Computed values

Calculations on a neutral Pb vacancy in TiPbO2S (P4mm) (30-atom cell, from the pure elements) with SevenNet-0 (machine-learned potential) yield a defect formation enthalpy ΔHf of 1.18 eV.
With GGA-PBEsol, we obtain for Zr2NbSiN2 (Cm) an average bond length from Si to its 5 closest atoms of 2.561 Å.
Calculations on Sn substituting for Si (site 2 of 2) in TaTi3Si4 (Pmmm) (12.5% Sn) with optB88-vdW yield a N(E) within ~0.4 eV of EF of 0.597 states/eV per atom.
Calculations on a neutral Al vacancy (site 4 of 6) in Al3PAs2 (Cm) (36-atom cell) with GGA-PBE (remark: doubtful: the moment doesn't fit the electron count, so bands are partly filled on this k-mesh) yield a total spin moment ms of the cell of 0.781 Bohr magnetons and a highest spin magnetic moment among all atomic sites of 0.116 Bohr magnetons.
Calculations on a sheet of BiSb5Te9 (Cm) (2 layers) with r2SCAN+D3(BJ) yield a hole effective mass mh* harmonically averaged over directions of 0.535 m0.
With r²SCAN, we obtain for a Hg-on-Al substitution (site 2 of 2) in cadmium aluminum oxide (CdAl4O7) (C2/c) (12.5% Hg) a calculated largest eigenvalue gap in the neighborhood of the Fermi level of 2.513 eV and a calculated HOMO-LUMO gap of 0.477 eV.
With GGA-PBE, we obtain for the (010) face of indium monobromide (InBr) (Cmcm) (18.1 Å film) an E_vac − E_VBM of 4.68 eV.
Calculations on a neutral C vacancy (site 2 of 2) in zirconium aluminum carbide (Zr5Al2C3) (R-3m) (30-atom cell) with GGA-PBEsol yield a N(E) within ~0.4 eV of EF of 0.441 states/eV per atom.
Calculations on a neutral O vacancy (site 3 of 4) in magnesium zinc oxide (Mg5ZnO6) (Cmmm) (24-atom cell) with GGA-PBEsol yield a calculated largest eigenvalue gap in the neighborhood of the Fermi level of 1.525 eV and a calculated HOMO-LUMO gap of 1.525 eV.
Calculations on a neutral C vacancy in ruthenium carbide (RuC2) (Pmmn) (24-atom cell) with r²SCAN yield a N(E) within ~0.4 eV of EF of 0.464 states/eV per atom.
With HSE, we obtain for a neutral As antisite on the Ge site (site 1 of 2) in a sheet of GeAsSe (24-atom cell) (remark: doubtful) a total spin moment ms of the cell of 1 Bohr magnetons.
With RPBE, we obtain for the (10-10) face of lithium hexafluorostannate (Li2SnF6) (P-31m) (8.7 Å film) an electron affinity χ of 3.89 eV.
Calculations on a Ga-on-Ni substitution (site 3 of 3) in trinickel tellurate (Ni3TeO6) (R3) (1 in 12) with r2SCAN+rVV10 (remark: doubtful: the moment doesn't fit the electron count, so bands are partly filled on this k-mesh) yield a total spin moment ms of the cell of 5.519 Bohr magnetons and a highest spin magnetic moment among all atomic sites of 1.632 Bohr magnetons.
With GGA-PBEsol, we obtain for the (0001) surface of hcp In (P63/mmc) (13.2 Å film) a N(E) within ~0.2 eV of EF of 0.492 states/eV per atom.
With BLYP, we obtain for the (110) face of Sc-Zn-Al compound Sc2ZnAl (Fm-3m) (4.7 Å film) a N(E) within ~0.2 eV of EF of 1.270 states/eV per atom.
With r²SCAN, we obtain for 3C-carborundum (remark: doubtful) a ΔH_mix from the Fd-3m end members C and Si of -361.6 meV per atom.
With HSE06@PBE, we obtain for the (10-10) face of Ga5InP3As3 (P31m) (12.0 Å film) an E_vac − E_VBM of 5.52 eV.
Calculations on an isolated sheet of MoW2Te2S2Se2 with WC yield an E_vac − E_VBM of 5.16 eV.
With PBE+D3(BJ), we obtain for MoWSSe3 (P3m1) (under -2% of biaxial strain in the (0001) plane) an a-axis length of 3.180 Å and a unit-cell parameter c of 12.68 Å.
With MACE-MPA-0 (machine-learned potential), we obtain for Li4SeS (P4/mmm) an atomic volume of 17.0 Å^3/atom.
With GGA-PBEsol, we obtain for a Ga-on-Pb substitution in MgPbSSe (R3m) (1 in 7) an a-axis length of 3.955 Å, a unit-cell parameter c of 19.90 Å, a mean dopant–neighbour distance over the 6 closest atoms of 2.896 Å and a change in average atomic volume of -1.892 %.
With GGA-PBEsol, we obtain for a (10-10) surface slab of zirconium monosulfide (ZrS) (about 12 Å thick) a N(E) within ~0.2 eV of EF of 0.540 states/eV per atom.
Calculations on the (110) face of Ni-W compound NiW (P4/mmm) (11.2 Å film) with GGA-PBE (remark: doubtful) yield a N(E) within ~0.2 eV of EF of 0.913 states/eV per atom.
With r²SCAN, we obtain for barium zirconium tin oxide (Ba3Zr2SnO9) (Cmmm) (remark: doubtful: it includes the strain energy of another functional's geometry) an E_f of -3.25 eV atom⁻¹.